First-principles data

A (112̄0) slab of Sn₂GeSTe₂ (space group P3m1) (8.4-Å-thick slab) was studied in DFT (PBEsol), where its ⟨dNN⟩ equals 2.702 Å, its slab thickness between the outermost nuclei equals 6.668 Å and its shortest interatomic distance equals 2.425 Å.

A (110) slab of SnSe₂ (space group I4̄2d) (10.2-Å-thick slab) was studied in DFT (PBEsol), where its ⟨dNN⟩ equals 2.492 Å, its slab thickness between the outermost nuclei equals 9.104 Å and its shortest interatomic distance equals 2.348 Å.

Within DFT (PBE), ZrTiW2N2 (space group Amm2) (remark: doubtful: the cell's symmetry or starting geometry may have kept it from a lower structure) is found to have a ⟨dNN⟩ of 2.065 Å and a shortest interatomic distance of 2.026 Å.

The (001) surface of NiAl5 (space group P2/m) (19.4 Å film) was studied in DFT (r2SCAN) (remark: doubtful: the cells may differ in a second way, such as a distortion that only some of them made, so their differences needn't come from the stated change), where its ⟨dNN⟩ equals 2.591 Å, its slab thickness between the outermost nuclei equals 17.92 Å and its shortest interatomic distance equals 2.517 Å.

Within DFT-LDA, a (010) slab of TiTaGe₂ (space group Amm2) (7.5-Å-thick slab) is found to have a ⟨dNN⟩ of 2.598 Å, a slab thickness between the outermost nuclei of 5.818 Å and a shortest interatomic distance of 2.569 Å.

A (010) slab of Ag₂ZnSnO₄ (space group C2/m) (8.0-Å-thick slab) was studied in DFT (PBE), where its ⟨dNN⟩ equals 2.046 Å, its slab thickness between the outermost nuclei equals 6.748 Å and its shortest interatomic distance equals 1.963 Å.

Within PBE+D3(BJ), a sheet of Si2CO2 (space group I-4m2) (2 layers) is found to have a ⟨dNN⟩ of 1.716 Å, a vertical height h between the lowest and highest atoms of 10.10 Å and a mean layer spacing of 6.240 Å.

A (101̄0) slab of AuCuSb₂ (space group P3̄m1) (3.8-Å-thick slab) was studied in DFT (PBE), where its ⟨dNN⟩ equals 2.667 Å, its slab thickness between the outermost nuclei equals 1.927 Å and its shortest interatomic distance equals 2.664 Å.

Within DFT (PBEsol), a (112̄0) slab of NiPt (space group R3̄m) (4.0-Å-thick slab) is found to have a ⟨dNN⟩ of 2.482 Å, a slab thickness between the outermost nuclei of 2.582 Å and a shortest interatomic distance of 2.324 Å.

Within DFT (PBE), a (112̄0) slab of ordered In₀.₅Al₀.₅Bi (space group R3̄m) (6.4-Å-thick slab) is found to have a ⟨dNN⟩ of 2.931 Å, a slab thickness between the outermost nuclei of 5.284 Å and a shortest interatomic distance of 2.744 Å.

A (112̄0) slab of K₂Be₂AsP (space group P6̄m2) (7.6-Å-thick slab) was studied in DFT (PBEsol), where its ⟨dNN⟩ equals 2.407 Å, its slab thickness between the outermost nuclei equals 6.640 Å and its shortest interatomic distance equals 1.980 Å.

A (101̄0) slab of Cs₂MgCdBr₆ (space group P3̄m1) (19.7-Å-thick slab) was studied in DFT (r2SCAN), where its ⟨dNN⟩ equals 2.912 Å, its slab thickness between the outermost nuclei equals 17.74 Å and its shortest interatomic distance equals 2.667 Å.

The (11-20) surface of PdTeSe (space group P3m1) (9.7 Å film) was studied in DFT (PBEsol), where its ⟨dNN⟩ equals 2.505 Å, its slab thickness between the outermost nuclei equals 7.448 Å and its shortest interatomic distance equals 2.441 Å.

The (010) surface of HfTi3N2 (space group Amm2) (3.5 Å film) was studied in DFT (PBEsol), where its ⟨dNN⟩ equals 2.038 Å, its slab thickness between the outermost nuclei equals 2.560 Å and its shortest interatomic distance equals 1.997 Å.

A (110) slab of ordered Sn₀.₅Si₀.₅O₂ (space group C222₁) (5.1-Å-thick slab) was studied in DFT (PBEsol), where its ⟨dNN⟩ equals 1.705 Å and its slab thickness between the outermost nuclei equals 2.928 Å.

The (010) surface of TaNb2WO8 (space group Cmm2) (3.5 Å film) was studied in DFT (PBEsol), where its ⟨dNN⟩ equals 1.953 Å, its slab thickness between the outermost nuclei equals 2.561 Å and its shortest interatomic distance equals 1.882 Å.